DFT results

- SiCl2N(CH3)2* → SiClN(CH3)2* + Cl* on the Si-terminated NbSi2(10-12) surface: rev-vdW-DF2 (remark: this method missed its lab check) barrier height from the adsorbed reactant to the transition state 0.50 eV
- CH3CC* dissociation into CH2CC* and H* on the Si-terminated C49-TiSi2(021) surface (a < c < b): optB88-vdW//rev-vdW-DF2 (remark: the same calculation in rev-vdW-DF2 missed its lab check) barrier height from the adsorbed reactant to the transition state 1.16 eV
- reaction SiN* → N* + Si* on Si-terminated NiSi2(111): r2SCAN+rVV10//rev-vdW-DF2 (remark: the same calculation in rev-vdW-DF2 missed its lab check; the surface itself rearranges) barrier height from the adsorbed reactant to the transition state 1.31 eV
- reaction Rh(C2H4)2(Cp)* → Rh(cyclo[CCHCHCHCH])(C2H4)2* + H* on Rh(111) precovered with 5.1 H per nm², surface cell area 1.57 nm²: optB88-vdW//rev-vdW-DF2 (remark: the same calculation in rev-vdW-DF2 missed its lab check on clean surfaces' barriers) barrier height from the adsorbed reactant to the transition state 0.58 eV, coverage-induced shift of the transition-state energy from its clean-surface value, both relative to the gas phase 0.04 eV
- Al(CH3)F* fragmentation step giving AlF* + CH3* on an IrAl(110) slab with an Al/Ir mixed termination: r2SCAN+rVV10//rev-vdW-DF2 (remark: the same calculation in rev-vdW-DF2 missed its lab check) barrier height from the adsorbed reactant to the transition state 0.85 eV
- the reaction TiH(NH2)* → TiH* + NH2* on N/Ti-terminated TiN(100): optB88-vdW//rev-vdW-DF2 (remark: the same calculation in rev-vdW-DF2 missed its lab check) barrier height from the adsorbed reactant to the transition state 1.97 eV
- loss of one H atom from adsorbed H2O to the Ru(10-15) surface, leaving OH* and H*, at an oxygen precoverage of 13.3 atoms per nm², surface cell area 1.35 nm²: rev-vdW-DF2 (remark: this method missed its lab check on clean surfaces' barriers; the layer rearranges into a higher form than its reference, and a lower one may exist; the barrier may be too high, as the path starts above the reactants' lowest state; the search may have missed a lower arrangement of the layer) barrier height from the adsorbed reactant to the transition state 1.92 eV, reverse activation barrier from the separately adsorbed products 0.84 eV
- reaction Mo(N(CH3)2)2(NH3)* → Mo(N(CH3)2)2(NH2)* + H* on Mo/N-terminated β-Mo2N(001): r2SCAN+rVV10//rev-vdW-DF2 (remark: the same calculation in rev-vdW-DF2 missed its lab check; the barrier may be too low, as DFT didn't follow the whole path) barrier height from the adsorbed reactant to the transition state 0.83 eV
- RuCl2(CO)2* dissociation to RuCl2(CO)* + CO* on RuAl(100)-Al: rev-vdW-DF2 (remark: this method missed its lab check) barrier height from the adsorbed reactant to the transition state 1.37 eV
- the reaction MoH2Cp2* → MoH2(Cp)* + (Cp)* on Mo(321): r2SCAN+rVV10//rev-vdW-DF2 (remark: the same calculation in rev-vdW-DF2 missed its lab check; the saddle has no imaginary mode on a rigid slab; it probably has a faster way to split) barrier height from the adsorbed reactant to the transition state 0.00 eV, apparent activation energy relative to the gas-phase reactant -5.06 eV
- the reaction Ni(iPr-amd)2* → Ni(iPr-amd)* + iPr-amd* on Al/Ni-terminated NiAl(110), iPr-amd: N,N'-diisopropylacetamidinate: rev-vdW-DF2 (remark: this method missed its lab check; the barrier may be far too high, as the path may not begin at the reactant's lowest pose; only an estimate, as no saddle converged) barrier height from the adsorbed reactant to the transition state 1.00 eV, apparent activation energy relative to the gas-phase reactant -1.07 eV
- reaction Ti(CH3CH(CH3)O)(CH3C(CH3)O)* → Ti(CH3CH(CH3)O)* + CH3C(CH3)O* on Al-terminated γ-TiAl(110): optB88-vdW//rev-vdW-DF2 (remark: the same calculation in rev-vdW-DF2 missed its lab check) barrier height from the adsorbed reactant to the transition state 1.55 eV